We ran DFT (LDA) on cadmium manganese telluride (CdMn5Te6) (space group C2/m) (remark: doubtful: it includes the strain energy of another functional's geometry) and found that its E_form is 0.2 eV/atom.
When ScF3 (space group Pm-3m) is calculated with PET-MAD-S 1.6 (machine-learned potential), the E_form is -4.3 eV/atom. When ScF3 (Pm-3m) is measured, the formation enthalpy is -389.4 kcal/mol (298 K).
We ran PBE+D3(BJ) on CdHgTe2 (space group P-4m2) and found that its E_form is -0.2 eV/atom.
We ran SevenNet-l3i5 (machine-learned potential) on Ge2ZnO3 (space group C2/m) (remark: doubtful: it relaxed to a cell whose proportions differ from the given one's by over 8%) and found that its E_form is -1.2 eV/atom.